- Bi1 Tl8 [No. 139]: r2SCAN electrons per atom (filled shells, Bi 6p) 3.0, band centre from the Fermi level (filled shells, Bi 6p) -2.14 eV